{"compound": "bare In0.5Ga0.5As(110)", "system": "surface Ga atom (bonded to 3 As, and to 2 O of the adsorbate; 2.1 Å below the adsorbate-free surface's top heavy atom) beside reacted O3 (split into O2 (on As and Ga) and O (on As and Ga)), coverage 0.69 per nm²", "method": "r2SCAN+rVV10", "remark": "the alloy is an ordered stand-in; other products may be lower", "minimum bond distance r_min(Ga–As) [Å]": 2.47, "longest Ga–As bond length [Å]": 2.58, "shortest Ga(surface)–O(adsorbate) bond length [Å]": 1.95, "d_max(Ga–O_ads) [Å]": 2.11}
{"compound": "pristine GaAs (110) facet", "system": "surface Ga atom (bonded to 3 As, and to C of the adsorbate; 0.3 Å below the adsorbate-free surface's top heavy atom) beside intact adsorbed AlMe3, surface coverage 0.74 nm⁻²", "method": "r2SCAN+rVV10", "minimum bond distance r_min(Ga–As) [Å]": 2.46, "longest Ga–As bond length [Å]": 2.48, "Ga–C bond length to the adsorbate [Å]": 2.07}